DFT results

Experiment gives LiGaS2 (Pna21) a density of 2.94 g/cm³ (calculated X-ray density). Calculations on LiGaS₂ (I4̄2d) with r²SCAN+rVV10 yield a density ρ of 2.97 g/cm³, an energy relative to competing phases of -97 meV per atom and an E_coh per atom of 3.89 eV per atom. With r²SCAN+rVV10, we obtain for Co₂Ga₂Ge (P3̄m1) a density ρ of 8.33 g/cm³, an energy relative to competing phases of 12 meV per atom, an E_coh per atom of 4.19 eV per atom and a DOS(EF) of 0.60 per eV per atom. In experiments on CdPtF6 (R-3), the density is 6.28 g/cm³ (LiSbF6 type, powder). Calculations on CdPtF₆ (R3̄) with r2SCAN meta-GGA yield a density ρ of 6.34 g/cm³, an energy relative to competing phases of -87 meV per atom and an E_coh per atom of 3.43 eV per atom. Calculations on Ce3FeC3 (Cmcm) with r2SCAN meta-GGA yield a density ρ of 7.41 g/cm³, an energy relative to competing phases of 37 meV per atom, an E_coh per atom of 5.87 eV per atom and a DOS(EF) of 0.61 per eV per atom. With r²SCAN+rVV10, we obtain for Rb₂Pd₂Hg (R3̄m) a density ρ of 5.01 g/cm³, an energy relative to competing phases of 9 meV per atom, an E_coh per atom of 2.40 eV per atom and a DOS(EF) of 0.42 per eV per atom. With HSEsol, we obtain for CaBe₇Sn₈Sb₁₆ (I4̄) a density ρ of 5.48 g/cm³ and an energy relative to competing phases of 64 meV per atom. Calculations on La₃Au₈Al₃ (C2/m) with r2SCAN meta-GGA yield a density ρ of 11.61 g/cm³, an energy relative to competing phases of 21 meV per atom, an E_coh per atom of 4.34 eV per atom and a DOS(EF) of 0.48 per eV per atom. Calculations on NaMoN2 (Pbca) with r2SCAN meta-GGA yield a density ρ of 4.10 g/cm³, an energy relative to competing phases of 68 meV per atom, an E_coh per atom of 4.54 eV per atom and a DOS(EF) of 0.40 per eV per atom. Calculations on BaAg₂SiTe₄ (I222) with r2SCAN meta-GGA yield a density ρ of 5.68 g/cm³, an energy relative to competing phases of 4 meV per atom and an E_coh per atom of 3.33 eV per atom. Calculations on RbK₃(TeO₃)₂ (P3) with r²SCAN+rVV10 yield a density ρ of 3.82 g/cm³ and an E_coh per atom of 3.81 eV per atom. Calculations on Sr₇CaAl₁₆Si₁₆O₆₄ (P3̄) with r2SCAN meta-GGA yield a density ρ of 3.01 g/cm³, an energy relative to competing phases of 8 meV per atom and an E_coh per atom of 6.42 eV per atom. Calculations on WRu3Si2 (P4/mmm) with r2SCAN meta-GGA yield a density ρ of 11.50 g/cm³, an energy relative to competing phases of -5 meV per atom, an E_coh per atom of 6.50 eV per atom and a DOS(EF) of 0.35 per eV per atom. Calculations on Ga2GeI8 (C2/m) with r²SCAN+rVV10 yield a density ρ of 4.50 g/cm³, an energy relative to competing phases of 13 meV per atom and an E_coh per atom of 2.45 eV per atom. Experiment gives BaMg2Sb2 (P-3m1) a density of 4.47 g/cm³ (Al2CaSi2 type, X-ray density). With r²SCAN+rVV10, we obtain for BaMg₂Sb₂ (P3̄m1) a density ρ of 4.44 g/cm³, an energy relative to competing phases of -112 meV per atom and an E_coh per atom of 3.24 eV per atom. In experiments on FeSbS (P21/c), the density is 6.95 g/cm³ (gudmundite, calculated from X-ray cell). With rev-vdW-DF2, we obtain for gudmundite (FeSbS) a density ρ of 7.03 g/cm³ and an energy relative to competing phases of -67 meV per atom. Calculations on Mn₁₁Sn₈ (Pnma) with r2SCAN meta-GGA yield a density ρ of 7.21 g/cm³, an energy relative to competing phases of 89 meV per atom, an E_coh per atom of 3.21 eV per atom and a DOS(EF) of 0.62 per eV per atom. With r²SCAN+rVV10, we obtain for TlLaTe2 (R-3m) a density ρ of 6.63 g/cm³, an energy relative to competing phases of -5 meV per atom and an E_coh per atom of 4.20 eV per atom. Calculations on Fe₅Ni₆Ga (Immm) with r2SCAN meta-GGA yield a density ρ of 8.56 g/cm³, an energy relative to competing phases of 16 meV per atom, an E_coh per atom of 4.65 eV per atom and a DOS(EF) of 0.56 per eV per atom. In the lab, CuBC4N4 (P-43m) shows a density of 1.94 g/cm³ (experimental density, not X-ray). With r2SCAN meta-GGA, we obtain for CuBC₄N₄ (P4̄3m) a density ρ of 1.90 g/cm³, an energy relative to competing phases of 492 meV per atom and an E_coh per atom of 5.76 eV per atom. Calculations on Dy₂Tm₃S₆ (C2/m) with r2SCAN meta-GGA yield a density ρ of 7.04 g/cm³, an energy relative to competing phases of -3 meV per atom and a DOS(EF) of 0.33 per eV per atom. Calculations on Y₂Cu₂Ag (Cmmm) with r²SCAN+rVV10 yield a density ρ of 6.83 g/cm³, an energy relative to competing phases of 9 meV per atom, an E_coh per atom of 4.28 eV per atom and a DOS(EF) of 0.66 per eV per atom. Calculations on Sr₁₆Cu₇FeO₂₈ (P1) with HSE06 hybrid DFT yield a density ρ of 5.39 g/cm³ and an energy relative to competing phases of 32 meV per atom. Calculations on PbGe3S4 (Pm) with r2SCAN meta-GGA yield a density ρ of 4.99 g/cm³, an energy relative to competing phases of 76 meV per atom and an E_coh per atom of 3.62 eV per atom. With r²SCAN+rVV10, we obtain for Ti3BeP2 (Pnma) a density ρ of 4.53 g/cm³, an energy relative to competing phases of -7 meV per atom, an E_coh per atom of 5.39 eV per atom and a DOS(EF) of 0.34 per eV per atom. Calculations on Sc₆Cd₅Al (Cmmm) with r2SCAN meta-GGA yield a density ρ of 5.55 g/cm³, an energy relative to competing phases of 4 meV per atom, an E_coh per atom of 3.10 eV per atom and a DOS(EF) of 0.83 per eV per atom. Calculations on Nb2Au (I4/mmm) with r2SCAN meta-GGA yield a density ρ of 11.82 g/cm³, an energy relative to competing phases of 199 meV per atom, an E_coh per atom of 5.40 eV per atom and a DOS(EF) of 1.08 per eV per atom. Calculations on Ag₆HgIn (Amm2) with r2SCAN meta-GGA yield a density ρ of 10.91 g/cm³, an energy relative to competing phases of 8 meV per atom, an E_coh per atom of 2.53 eV per atom and a DOS(EF) of 0.29 per eV per atom. With r²SCAN+rVV10, we obtain for YCoSc6Br12 (R-3) a density ρ of 4.28 g/cm³ and an E_coh per atom of 4.33 eV per atom. In experiments on Ag2S (P21/c), the cohesive energy is 3.03 eV per atom (heats of formation). In experiments on Ag2S (acanthite, P21/c), the density is 7.2 g/cm³ (printed as specific gravity). With r2SCAN meta-GGA, we obtain for Ag₂S (Cmcm) a density ρ of 6.73 g/cm³, an energy relative to competing phases of -46 meV per atom and an E_coh per atom of 3.02 eV per atom. With r²SCAN+D4, we obtain for Bi₂Ge₃Se₆ (R3m) a density ρ of 6.46 g/cm³, an energy relative to competing phases of 74 meV per atom and a DOS(EF) of 0.16 per eV per atom. Calculations on Nb₃AlC₂ (P6₃/mmc) with r²SCAN+rVV10 yield a density ρ of 6.83 g/cm³, an energy relative to competing phases of -2 meV per atom, an E_coh per atom of 7.24 eV per atom and a DOS(EF) of 0.23 per eV per atom. Calculations on In₇VSe₂₀ (P1) (spin-paired calculation) with r²SCAN+rVV10 yield a density ρ of 5.12 g/cm³ and an E_coh per atom of 3.18 eV per atom.